With MACE-MPA-0 (machine-learned potential), we obtain for Cu2CoBr4 [I-42m] a mean atomic volume of 26.3 Å³/atom.